Simulation summary

Al2O3 (alumina) (C2/c, monoclinic) by r²SCAN => shear modulus 116 GPa, E 290 GPa [expt.: Al2O3 (rhombohedral, R-3c): Young's modulus = 400 GPa (ceramic, 293 K); Al2O3 (trigonal, R-3c): shear modulus = 163 GPa (polycrystal, 293 K)]
MgHfS2 (P63/mmc) by r²SCAN => r2SCAN electronic dielectric constant 14.42
Sb4Te (C2/m, monoclinic) by r2SCAN+D4 => formation energy per atom -0.01 eV atom⁻¹
NdSbSiO6 (P312, trigonal), substitutional F impurity at the O site (F_{O}) by the study of a defect in HSE06 (on r2SCAN's structures) (remark: 4f levels left out) => dopant donor level below the CBM (HSE06) 1.56 eV, EA − E_VBM of the defect (HSE06) 4.25 eV, HSE06-calculated depth ΔE of the deepest defect level from the closer of Ec and Ev 1.56 eV
LTO lanthanum cuprate by r²SCAN => max. atomic moment 0.50 μ_B, magnetic polarization J 0.00 T, energy gain of the FM state over the most stable alternative spin configuration -99 meV per magnetic atom [expt.: ordered moment = 0.5 μB (for Cu, approximate)]
BaMg2Pt3 (P6/mmm, hexagonal) by r²SCAN => bulk elastic modulus 98 GPa
Sb4Se3 (R-3m, rhombohedral) by r2SCAN+D4 => formation energy per atom -0.18 eV atom⁻¹
(10-13) AlNbO3 surface (P-6m2, hexagonal) by r²SCAN (remark: may be polar) => surface formation energy 2.06 J m⁻²
CaF2 (calcium fluoride) (P42/mnm, tetragonal), (100) slab by r²SCAN => surface formation energy 0.67 J m⁻² [expt.: CaF2 (Fm-3m): surface energy = 0.45 J/m² (experimental)]
LiRuO3 (C2/c, monoclinic) by r²SCAN => area-weighted mean surface energy from the Wulff construction 0.54 J m⁻², largest {hkl} Wulff area fraction 59 %, flatness of the equilibrium crystal shape 3.62, particle elongation (Gibbs–Wulff construction) 1.03, ECS sphericity 0.71, 5 nm particle formation energy -1.393 eV atom⁻¹
Pb2CdW6S14Cl14 (R-3, rhombohedral) by HSE06+D3 => computed band gap 2.48 eV
(011) PbCdI4 surface (P21/c, monoclinic) by r2SCAN+rVV10 => surface formation energy 0.14 J m⁻²
(20-1) KNiCr4S8 surface (C2/m, monoclinic) by r²SCAN => adsorption energy of the undissociated H2O molecule with the r²SCAN meta-GGA -0.83 eV
Na6HgTe3 (I4/mmm, tetragonal) by HSE06 => computed band gap 1.72 eV
ZnO (Pm-3n) by the study of doping limits (r2SCAN, against HSE06's band edges) => VBM-referenced Fermi energy at the hole-doping limit 0.00 eV, n-type pinning energy below the CBM -1.65 eV
In2GaAlP4 (Pc, monoclinic) by r2SCAN+rVV10 => shear modulus 42 GPa, E 108 GPa